DFT (PBEsol) predicts that rhombohedral Ba2BN2Br in R-3m has a lowest optical phonon frequency at Γ (imaginary shown as negative) of 39.75 cm⁻¹, an ε_∞ (isotropic average) of 3.851, a κ_l,avg (300 K) of 2.915 W/(m K), a lattice thermal conductivity κ_⊥ (normal to c) at 300 K of 3.564 W/(m K), a phonon thermal conductivity along the c-axis at 300 K of 1.616 W/(m K) and an average lattice thermal conductivity of the isotopically pure crystal at 300 K of 2.932 W/(m K).